First-principles data

a Si dangling bond (backed by two Si and one O) near the interface of SiO2 on Si0.75Ge0.25(001) strained to Si, 0.7 Å into the Si0.75Ge0.25 from interface 2, total charge +1, reaction: Si-H → bare Si + H in a nearby bond by r²SCAN + harmonic transition-state theory (remark: one path at one site in one model; only H's modes are counted; no tunnelling; the same calculation in HSE06 missed its lab check) => kinetic isotope effect on the reverse rate, hydrogen over deuterium (at 125 °C) 1.7, kinetic isotope effect on the reverse rate, hydrogen over deuterium (at 400 °C) 1.5